First-principles data

amorphous oxide of In and Ga in the atomic ratio 1:1, In atom (with a share of the trapped electrons; neighbours O at 2.11, 2.18, 2.22 and 2.32 Å; nearest metal In at 2.96 Å; 2.6 Å from the defect) at interstitial H (charge -1; as a hydroxyl; nearest metals Ga at 2.4 Å, In at 2.5 Å, In at 2.6 Å, Ga at 3.1 Å and In at 3.2 Å) | r2SCAN (remark: a learned potential made the glass; metals trap two of the electrons, and in HSE06 such forms are almost never as stable as charge +1; includes a lasting rearrangement of the glass) | s-electron gain inside the atomic sphere vs. the same atom with no defect: 0.12
am-InGaZnO4, Zn atom (with a share of the trapped electrons; neighbours O at 1.98 and 2.19 Å; H at 1.70 Å; nearest metal Ga at 2.51 Å; 1.42 Å from the defect) at an O vacancy with one H 2.1 Å away (charge -1; as H on metal; the missing O was bonded to 1 Ga and 2 Zn; the metals nearest to the vacant site are Zn at 1.4 Å, Ga at 1.6 Å, Zn at 2.8 Å, Zn at 3.4 Å and Zn at 3.6 Å) | r2SCAN (remark: a learned potential made the glass; metals trap two of the electrons, and in HSE06 such forms are almost never as stable as charge +1) | s-electron gain inside the atomic sphere vs. the same atom with no defect: 0.07